When O3 adsorbed on GaN(10-10), with one F on each top Ga and one H on each top N (coverage 1.01 per nm², intact) is calculated with ωB97M-V//r2SCAN+rVV10 (remark: not checked against measurements), the binding energy to the surface (negative if bound) is -0.42 eV.

We ran optB88-vdW//rev-vdW-DF2 on H₂O₂ adsorbed on Mo(110) already carrying 12.5 CO adsorbates per square nanometre (1.12 nm² cell) (remark: the same calculation in rev-vdW-DF2 missed its lab check on clean surfaces) and found that its ΔE_ads (negative for stable adsorption) is -0.44 eV.

When SiI₄ adsorbed on the clean m-HfO₂(-111) surface (coverage 0.76 per nm², intact) is calculated with r2SCAN+rVV10 (remark: not checked against measurements; at best metastable, as a reacted form is lower in r2SCAN+rVV10), the binding energy to the surface (negative if bound) is -1.10 eV.

When Cu(dmap)2 adsorbed on Al-terminated θ-CuAl2(001) precovered with 2.7 CH3CH(CH2)CH3 per nm² (1.83 nm² cell, dmap: 1-dimethylamino-2-propoxide) is calculated with RPBE//rev-vdW-DF2 (remark: the same calculation in rev-vdW-DF2 missed its lab check on clean surfaces; the surface itself rearranges; the layer rearranges into a higher form than its reference, and a lower one may exist; the search may have missed a lower arrangement of the layer), the ΔE_ads (negative for stable adsorption) is 0.01 eV.

We ran ωB97M-V//r2SCAN+rVV10 on CH₄ adsorbed on the bare (111) surface of Ge in a (2×2) adatom plus rest-atom reconstruction (coverage 0.60 per nm², intact) (remark: the same calculation in r2SCAN+rVV10 missed its lab check) and found that its binding energy to the surface (negative if bound) is -0.22 eV.

We ran ωB97M-V//r2SCAN+rVV10 on CO₂ adsorbate on the (110) face of fluorinated rutile SnO₂, 4.7 terminal F/nm² and 4.7 bridging F/nm² (coverage 0.78 per nm², intact) (remark: not checked against measurements; depends on the slab's thickness) and found that its binding energy to the surface (negative if bound) is -0.33 eV.

We ran RPBE//rev-vdW-DF2 on SiH₃CH₃* on CsCl-structured RuSi(110), Ru/Si-terminated, precovered with 14.4 Si nm⁻² (0.97 nm² cell) (remark: the same calculation in rev-vdW-DF2 missed its lab check on clean surfaces) and found that its ΔE_ads (negative for stable adsorption) is 0.13 eV.

We ran optB88-vdW//rev-vdW-DF2 on atomic F adsorbed on Si-terminated Mo3Si(110) precovered with 17.7 F per nm² (1.35 nm² cell) (remark: the same calculation in rev-vdW-DF2 missed its lab check on clean surfaces; the surface itself rearranges; the layer rearranges into a higher form than its reference, and a lower one may exist) and found that its ΔE_ads (negative for stable adsorption) is -3.95 eV and its E_ads − E_ads(clean surface), positive if weaker is 1.13 eV.

We ran ωB97M-V//r2SCAN+rVV10 on BCl₃ adsorbate on the (110) face of fluorinated rutile GeO₂, 5.6 terminal F/nm² and 5.6 bridging F/nm² (coverage 0.93 per nm², intact) (remark: not checked against measurements; depends on the slab's thickness; at best metastable, as a reacted form is lower in r2SCAN+rVV10) and found that its binding energy to the surface (negative if bound) is -0.39 eV.

When pyridine adsorbed on α-quartz SiO2(10-10) with 7.6 vicinal silanols per nm² (coverage 0.76 per nm², intact) is calculated with rev-vdW-DF2//r2SCAN+rVV10 (remark: the same calculation in r2SCAN+rVV10 missed its lab check), the binding energy to the surface (negative if bound) is -0.78 eV.

We ran RPBE//rev-vdW-DF2 on RhCl(PF₃)₂ on Rh(111) with 23.5 preadsorbed B atoms per nm² (1.57 nm² cell) (remark: the same calculation in rev-vdW-DF2 missed its lab check on clean surfaces; the surface itself rearranges; a bond is so stretched that an adsorbate may be little more than its pieces; the layer rearranges into a higher form than its reference, and a lower one may exist; it may split as it lands; the layer has a lower arrangement that the search missed; the search may have missed a lower arrangement of the layer) and found that its ΔE_ads (negative for stable adsorption) is -2.58 eV.

When GaMe3 adsorbed on Si(111), with one OH on each top Si atom (coverage 0.87 per nm², intact) is calculated with HSE06-D3//r2SCAN+rVV10 (remark: not checked against measurements; an idealized termination), the binding energy to the surface (negative if bound) is -0.75 eV.

When fluorinated m-ZrO₂(-111) (18.0 F/nm²) with adsorbed N₂H₄ (coverage 0.75 per nm², intact) is calculated with rev-vdW-DF2//r2SCAN+rVV10 (remark: not checked against measurements; the surface is metastable, as it has a lower form; a bond of the surface opens), the binding energy to the surface (negative if bound) is -1.33 eV.

We ran optB88-vdW//rev-vdW-DF2 on AlH3(N(CH3)3) adsorbed on Al/Rh-terminated RhAl(110) precovered with 3.0 CH2CHCH2 per nm² (1.01 nm² cell) (remark: the same calculation in rev-vdW-DF2 missed its lab check on clean surfaces) and found that its ΔE_ads (negative for stable adsorption) is -2.23 eV.

We ran optB88-vdW//rev-vdW-DF2 on (CH3)3CNH2 adsorbed on Ru(0001) precovered with 7.9 NH per nm² (1.02 nm² cell) (remark: the same calculation in rev-vdW-DF2 missed its lab check on clean surfaces; the layer rearranges into a higher form than its reference, and a lower one may exist) and found that its ΔE_ads (negative for stable adsorption) is -0.85 eV and its E_ads − E_ads(clean surface), positive if weaker is 0.64 eV.

We ran rev-vdW-DF2 on C₂H₂ at Al-terminated ZrAl₃(110) (D0₂₃ phase) (remark: this method missed its lab check) and found that its ΔE_ads (negative for stable adsorption) is -2.53 eV and its formation energy with CH₄(g) and H₂(g) as reference states is 1.98 eV.